Calculated properties

Formula, Symmetry, Case, Functional, Remark, Result
ZnGePAs (010) surface, Cc, 3.9 Å film, DFT-r2SCAN, -, surface energy σ 0.64 J m-2
PbSn2S3 (11-20) surface, P-3m1, 4.1 Å film, DFT-PBEsol, -, average nearest-neighbour interatomic distance 2.626 Å; slab thickness d between the centres of the outermost atoms 2.152 Å; shortest interatomic contact 2.607 Å
BaCuSn3, I4mm, "(100) surface, 9.8 Å film", vdW-DF2, -, workfunction 3.90 eV
La2ScAlO6, P21/c, "Hg_Al defect, 1 in 4", DFT-r2SCAN, -, computed largest energy gap near the Fermi level 3.285 eV; computed occupied-unoccupied gap 0.152 eV
ordered Zr0.75Ti0.25Se0.25Te1.75, P3m1, "P_Te defect (site 6 of 7), 1 in 21", rVV10, -, DOS within ~0.4 eV of EF 0.443 states/eV per atom
AgAuSn2, Pnnm, -, WC, doubtful: it includes the strain energy of another functional's geometry, mixing energy relative to AuSn and AgSn in the P63/mmc structure -18.44 meV/atom
ordered W0.2Mo0.8S2, Cm, "ultrathin sheet, 2 layers", rVV10, -, electron band mass 0.47 m_0
Fe2Ni5 (001) surface, C2/c, 12.7 Å film, EAM (force field), -, surface energy σ 2.00 J m-2
Mo2As3, P21/m, "(001) surface, 8.6 Å film", TM, -, workfunction 4.79 eV
HgGe2S2 (11-20) surface, R-3m, 5.4 Å film, DFT-r2SCAN, -, surface energy σ 0.26 J m-2
Ag5F4Br, I4/m, -, DFT-r2SCAN, -, formation energy per atom -1.03 eV per atom
Pd2AuCu3 (110) surface, P4/mmm, 8.6 Å film, SOGGA, -, workfunction 5.03 eV
Pt2NiAgCu8, P2/m, "neutral Cu_Pt defect, 24-atom cell", DFT-r2SCAN, -, DOS within ~0.4 eV of EF 0.462 states/eV per atom
Zr5Te4 (001) surface, I4/m, 3.8 Å film, DFT-HSE06, -, computed bandgap 0.25 eV
MgY2CoC, P4/mmm, -, DFT-PBEsol, -, DOS within ~0.4 eV of EF 0.606 states/eV per atom
VFe4AlSi2, R-3m, "Zr_V defect, 1 in 4", DFT-HSE06, doubtful: it includes the strain energy of another functional's geometry, substitution energy E_sub 1.44 eV